Computed values

| formula | space group | system | functional | remark | result |
|---|---|---|---|---|---|
| amorphous multicomponent oxide with In, Ga and Zn cations in a mole ratio of 3:1:2 | - | Zn atom (bonded to 4 O at 1.88 to 2.10 Å), defect-free, melt-quenched sample 6 | LAK on r²SCAN geometries | such values missed their lab check; a learned potential made the glass | C_Q (e²qQ/h) of ⁶⁷Zn -21.2 MHz |
| amorphous InGaZnO4 of low density (4.75 g/cm³) | - | O atom (bonded to 2 Ga and 1 Zn; 3.16 Å from the defect) at an O vacancy holding one H (charge -1; as H on metal; the missing O was bonded to 2 In and 1 Ga; nearest metals Ga at 1.9 Å, In at 2.0 Å, In at 2.2 Å, Zn at 3.3 Å and Zn at 3.4 Å) | DFT-r2SCAN | such values missed their lab check; a learned potential made the glass; the structure isn't a minimum in HSE06; metals trap two of the electrons, and in HSE06 such forms are almost never as stable as charge +1 | ¹⁷O quadrupole coupling C_Q (eQV_zz/h) 5.90 MHz; electric field gradient asymmetry parameter 0.55 |
| substitutional Cl at the O site in a-InGaZnO with In:Ga:Zn = 1:1:4 | - | charge -1, as a chloride ion, with two electrons trapped near it, with Cl bonded to Zn at 2.32 Å, Ga at 2.38 Å, Zn at 2.60 Å | DFT-r2SCAN | a learned potential made the glass | maximum harmonic wavenumber ν̃_max of the defect atoms, host held fixed 284 1/cm; QTAIM charge of that Cl atom -0.67 e |
| bare monoclinic HfO2(-111) | - | ordered monolayer of the phosphonic acid C6H7O3P (R-PO(OH)2 → RPO3H* + H*, R = phenyl, H* on a surface anion), 4.58 molecules per nm², 2 per cell | BEEF-vdW on rev-vdW-DF2 geometries | not checked against measurements; a proton has passed between the heads, so the equation gives their average form | per-molecule reaction energy ΔEr (from the uncoated surface and gaseous reactant, ΔEr < 0 favorable) -2.01 eV |
| Hf0.5Zr0.5O2 with the monoclinic P21/c structure, Pb acceptors on 9.38% of the cation sublattice, O-site vacancies (4.69%) providing charge compensation | - | zero external stress, random alloy modelled by one Zr15Hf14Pb3O61 SQS | HSE06 on r²SCAN+rVV10 geometries | not checked against measurements | ΔE vs. Pca2_1 -26.4 meV per formula unit |
| c-elemental silicon | - | complex of substitutional boron and the silicon self-interstitial, charge 0, spin 1/2, about Cs symmetry, nucleus: Si with 1 B at 2.02 Å and 3 Si at 2.35 to 2.38 Å, 2.02 Å from the atom with the most spin | DFT-HSE06 | this charge is never the stable one; the isotropic part lacks core polarization | ²⁹Si isotropic hyperfine coupling constant -20.7 MHz; anisotropic HF interaction constant b for ²⁹Si (defined by A∥ = a + 2b) -0.88 MHz |
| NH2-functionalized (101) face of α-cristobalite SiO2 (4.9 groups/nm²) | - | band of the Si-N stretch of NH2 bonded to Si (mixed with the motion of the slab's own bonds; 7 modes per cell), in-plane cell area of 1.6 nm² | rev-vdW-DF2 | one of several forms of this termination | average length of the bonds undergoing the stretching vibration 1.719 Å |
| bare Cu(111) | - | inhibitor layer of trichloro(propyl)silane (bound by Si(nPr)Cl3 → SiC3H7Cl2* + Cl*), 1.48 nm² cell | RPBE//r²SCAN+rVV10 | r2SCAN+rVV10 missed its lab check on layers' densities and losses | stepwise reaction energy per added molecule for a coverage increase from 0 to 0.7 molecules/nm² 0.60 eV; stepwise reaction energy per added molecule for a coverage increase from 0.7 to 1.3 molecules/nm² 0.64 eV; stepwise reaction energy per added molecule for a coverage increase from 1.3 to 2 molecules/nm² 1.11 eV; stepwise reaction energy per added molecule for a coverage increase from 2 to 2.7 molecules/nm² 2.51 eV |
| disordered RuO2 layer on Ru(0001), with 3.8 OH per nm² (a model of ruthenium's native oxide) versus amorphous SiO2 with 4.1 OH per nm² | - | initial uptake of tricarbonyl(trimethylenemethane)ruthenium with no inhibitor, under 10 Pa of precursor | transition-state theory on optB88-vdW//r²SCAN+rVV10 (no better than guessing on published processes) | r2SCAN+rVV10 missed its lab check on sticking probabilities; first steps on ideal surfaces, not a film's selectivity; one patch of a glass that a learned potential made; the limits are for a further step that takes 1 s or no time; the reference surface relaxed to a lower form; the slab has a lower form; this approach missed its lab check on selectivity; uptake on oxidised Ru may be too low | lower limit of log10 of the uptake rate on oxidised Ru over that on SiO2 at 250 °C -0.9; lower limit of log10 of the uptake rate on oxidised Ru over that on SiO2 at 350 °C -2.7; upper limit of log10 of the uptake rate on oxidised Ru over that on SiO2 at 250 °C 3.1; upper limit of log10 of the uptake rate on oxidised Ru over that on SiO2 at 350 °C 4.7 |
| interstitial H near the interface of GeO2 on Ge(001) | - | 6.3 Å into the Ge from interface 1, bonded to 2 Ge at charge +1, bonded to 1 Ge at charge -1 | DFT-r2SCAN | one site in one model; one charge is only metastable; the same calculation in HSE06 missed its lab check | thermodynamic transition level ε(+1/0) relative to the Ge valence band maximum 0.29 eV |
| gaseous SnCl3(NEt2) | - | name: trichloro(diethylamido)tin | binary-encounter-Bethe (BEB) theory on Hartree-Fock orbitals with an ωB97M-V threshold | not checked against measurements | total ionisation cross section σ_ion for 10 eV electrons 0.184 Å²; total ionisation cross section σ_ion for 12 eV electrons 0.492 Å²; total ionisation cross section σ_ion for 15 eV electrons 2.37 Å²; total ionisation cross section σ_ion for 20 eV electrons 7.93 Å²; total ionisation cross section σ_ion for 30 eV electrons 16.0 Å²; total ionisation cross section σ_ion for 50 eV electrons 22.8 Å² |
| beta-Si3N4 | P63/m | Bi on Si's site, net spin 0 μB at charge -1 and 1 μB at charge -2 | DFT-HSE06 | it has rearranged away from the named sites; such energies were too low in their lab check | vertical defect-to-conduction-band transition energy, initial charge -2 1.94 eV; vertical emission energy for recombination of a valence band hole with the defect in charge state -2 3.82 eV |